Computed values

| crystal | symmetry | case | observed | functional | remark | result |
|---|---|---|---|---|---|---|
| β-PtI2 | P21/c | - | - | DFT (PBEsol) | doubtful: differences from other cells or methods may come from unequal k-meshes, smearings or other settings | direction-averaged optical dielectric constant 11.79 |
| K2SrOsO6 | Fm-3m | - | - | DFT (PBEsol) | doubtful | direction-averaged optical dielectric constant 4.309; zero-frequency electronic refractive index (directional average) 2.076 |
| PbSnSSe | Cm | - | - | DFT (PBEsol) | doubtful | direction-averaged optical dielectric constant 20.29; zero-frequency electronic refractive index (directional average) 4.504 |
| MgGeZn2S4 | Pmm2 | - | - | DFT (PBEsol) | - | direction-averaged optical dielectric constant 5.466; zero-frequency electronic refractive index (directional average) 2.338 |
| chalcopyrite AgAlSe2 | I-42d | +2% uniaxial strain along [001], other dimensions held | unstrained AgAlSe2 (chalcopyrite, I-42d): refractive index 2.47 | HLE16 | - | direction-averaged optical dielectric constant 4.870; zero-frequency electronic refractive index (directional average) 2.207 |
| Ba2As2O7 | Imma | - | - | r2SCAN+D3(BJ) | doubtful | direction-averaged optical dielectric constant 4.645; zero-frequency electronic refractive index (directional average) 2.155 |
| Rb2PN5 | Fmmm | - | - | DFT (PBEsol) | - | direction-averaged optical dielectric constant 2.848; zero-frequency electronic refractive index (directional average) 1.688 |
| ScGaSb2S6 | Pm | - | - | DFT (PBEsol) | doubtful | direction-averaged optical dielectric constant 10.15; zero-frequency electronic refractive index (directional average) 3.187 |
| SrAgPO4 | Cmcm | - | - | SOGGA11 | - | direction-averaged optical dielectric constant 3.103; zero-frequency electronic refractive index (directional average) 1.762 |
| Zn5SeTe4 | R3m | - | - | DFT (PBEsol) | doubtful | direction-averaged optical dielectric constant 8.942; lattice thermal conductivity (κxx + κyy + κzz)/3 at room temperature 10.42 W/m·K; 300 K lattice thermal conductivity (LTC) transverse to the c axis 10.94 W/m·K; c-axis lattice thermal conductivity at room temperature 9.393 W/m·K; average κL at room temperature (isotopically pure) 10.78 W/m·K; zero-frequency electronic refractive index (directional average) 2.990 |
| K2AsBr5 | C2 | - | - | DFT (r2SCAN) | - | direction-averaged optical dielectric constant 2.894; zero-frequency electronic refractive index (directional average) 1.701 |
| LaZrNO2 | I212121 | - | - | DFT (r2SCAN) | - | direction-averaged optical dielectric constant 6.005; zero-frequency electronic refractive index (directional average) 2.450 |
| Zn3SeTeS | Cc | - | - | DFT (r2SCAN) | - | direction-averaged optical dielectric constant 6.638; zero-frequency electronic refractive index (directional average) 2.576 |
| ScSeO3Cl | P2_1/m | - | - | DFT (r2SCAN) | - | direction-averaged optical dielectric constant 3.461; zero-frequency electronic refractive index (directional average) 1.860 |
| ScCuSSe | C2/m | - | - | DFT (PBEsol) | doubtful | direction-averaged optical dielectric constant 11.65; zero-frequency electronic refractive index (directional average) 3.414 |
| rock-salt PbTe | Fm-3m | - | electronic permittivity 34.3 (NaCl type, 8e+18 carriers per cm³, 300 K, p-type, Drude fit, infrared reflectivity), refractive index 5.67 (n_infinity, electronic long-wavelength limit) | DFT (PBEsol) | doubtful | direction-averaged optical dielectric constant 30.35; zero-frequency electronic refractive index (directional average) 5.509 |